Simulation summary

Calculations on SrMgIrGe2 [I-4m2] with DFT (r2SCAN) yield a states at the Fermi level per eV per atom of its element (Sr 4d) of 0.55, a states at the Fermi level per eV per atom of its element (Ir 5d) of 1.13, a states at the Fermi level per eV per atom of its element (Ge 4s) of 0.046 and a states at the Fermi level per eV per atom of its element (Ge 4p) of 0.55.
Calculations on ZnGa4 [P4/mmm] with DFT (r2SCAN) yield a nearest neighbours (Ga–Ga) of 2.61 Å and a nearest neighbours (Zn–Ga) of 2.67 Å.
With DFT (r2SCAN), we obtain for Mg7Ga2 [P-31m] a states at the Fermi level of 0.32 per eV per atom.
Calculations on CsNiPdF5 [Imma] with r2SCAN+U yield a mean spins with what they induce (Ni) of 2 μB.
With DFT (r2SCAN), we obtain for Hf2MnIr [P4/mmm] a colour CIELAB (L*) of 75, a colour CIELAB (a*) of 1, a colour CIELAB (b*) of -5 and a colour CIELAB (C*) of 5.
Calculations on Ac3Ni2ScO9 [P-3m1] with r2SCAN+U yield a mean Bader basin volume (Ni) of 7.2 Å³, a mean Bader basin volume (Sc) of 7.6 Å³, a mean Bader basin volume (Ac) of 19.9 Å³ and a mean Bader basin volume (O) of 11.6 Å³.
Calculations on CsGdZnTe3 [Cmcm] with r2SCAN+rVV10 yield a hole mass (along a) of 0.21 m_e, a hole mass (along c) of 1.7 m_e and a hole mass (along b) of 2.5 m_e.
With DFT (r2SCAN), we obtain for HfZr2PdCu2Al3 [Amm2] an electrons per atom (filled shells, Hf 5d) of 3.0, a band centre from the Fermi level (filled shells, Hf 5d) of -2.08 eV, an electrons per atom (filled shells, Zr 4d) of 3.1, a band centre from the Fermi level (filled shells, Zr 4d) of -1.90 eV, an electrons per atom (filled shells, Pd 4d) of 9.2 and a band centre from the Fermi level (filled shells, Pd 4d) of -4.31 eV.